First-principles data

1. surface-bound atomic fluorine on tungsten (100), 1.2 F/nm², most stable site: rev-vdW-DF2 lowest of the three vibrational frequencies of F (host atoms fixed) 80 1/cm, F local vibrational mode (LVM) frequency, middle of three, host frozen 92 1/cm, highest of the three vibrational frequencies of F (host atoms fixed) 560 1/cm
2. surface-bound atomic fluorine on ruthenium (10-10), 1.4 F/nm², most stable site: rev-vdW-DF2 lowest of the three vibrational frequencies of F (host atoms fixed) 102 1/cm, F local vibrational mode (LVM) frequency, middle of three, host frozen 184 1/cm, highest of the three vibrational frequencies of F (host atoms fixed) 388 1/cm